Computed values

Mg2BeCd3Te6 (P3m1) / DFT-PBEsol / electron effective mass m* 0.11 mₑ